DFT results

trigonal Ba<sub>2</sub>PdPt [P-3m1, trigonal] was studied in r2SCAN meta-GGA, where its magnetic moment per atom equals 0.00 μ_B/atom. orthorhombic Mg<sub>2</sub>Zr<sub>3</sub>N<sub>5</sub> [Immm, orthorhombic] was studied in DFT (PBEsol), where its bulk elastic modulus equals 218 GPa. Within r2SCAN+rVV10, InSbO2F4 [P21/c] is found to have an E<sub>f</sub> of -2.28 eV atom⁻¹. Within G0W0 from r2SCAN (with r2SCAN's spin-orbit coupling added), tetragonal Na<sub>8</sub>HgTe<sub>4</sub> [P4/mmm, tetragonal] is found to have a computed G0W0+SOC direct band gap of 2.25 eV and a smallest vertical gap minus band gap by single-shot GW including spin-orbit effects of 0.00 eV. Within r2SCAN+rVV10, trigonal AcO [P-3m1, trigonal] is found to have a D<sub>calc</sub> of 9.07 g/cm^3, an E<sub>hull</sub> (compound itself excluded from the hull) of 74 meV per atom and a cohesive energy (E<sub>coh</sub>) of 6.32 eV atom⁻¹. trigonal IrTe<sub>2</sub> [P-3m1, trigonal] was studied in rev-vdW-DF2, where its magnetic moment per atom equals 0.00 μ_B/atom. The (0001) surface of Ti3Pd2AuBN2 [P-3m1] was studied in r2SCAN meta-GGA, where its surface energy γ equals 1.00 J/m2. Within r2SCAN meta-GGA, the (116) surface of tetragonal Pt<sub>2</sub>Ge [I4/mmm, tetragonal] is found to have a vacuum work function of 5.05 eV. monoclinic LiBaGaN<sub>2</sub> [P2<sub>1</sub>/c, monoclinic] was studied in TASK, where its TASK-calculated energy separation between the lowest direct gap and the fundamental gap equals 0.08 eV. tetragonal Ca<sub>3</sub>Mg<sub>2</sub>RuO<sub>3</sub> [P4/nmm, tetragonal] was studied in r2SCAN+rVV10, where its volume per atom equals 15.8 Å3/atom. Within r2SCAN meta-GGA, hexagonal BaSnO<sub>3</sub> [P6<sub>3</sub>/mmc, hexagonal] is found to have a D<sub>calc</sub> of 7.02 g/cm^3, an E<sub>hull</sub> (compound itself excluded from the hull) of 18 meV per atom and a cohesive energy (E<sub>coh</sub>) of 5.21 eV atom⁻¹. When BaSnO3 (perovskite type, Pm-3m) is measured, the density is 7.232 g/cm³ (X-ray cell volume). The (120) surface of orthorhombic Ca<sub>8</sub>Cr<sub>7</sub>VO<sub>32</sub> [I222, orthorhombic] was studied in the study of adsorption in BEEF-vdW (on RPBE's structures), where its standard deviation of the hydrogen adsorption energy over the BEEF-vdW ensemble equals 0.11 eV. Within HSE06+D3, monoclinic BSe [C2/m, monoclinic] is found to have a magnetic moment per atom of 0.00 μ_B/atom. Within r2SCANh, monoclinic Si<sub>39</sub>C<sub>41</sub> [C2, monoclinic] is found to have a magnetic moment per atom of 0.00 μ_B/atom. Within r2SCAN+U, orthorhombic FeB<sub>4</sub>O<sub>7</sub> [Fdd2, orthorhombic] is found to have a volume per atom of 7.7 Å3/atom. The (011) surface of triclinic Y<sub>11</sub>AgNb<sub>3</sub>ReO<sub>28</sub> [P1, triclinic] was studied in r2SCAN meta-GGA, where its surface energy γ equals 0.86 J/m2.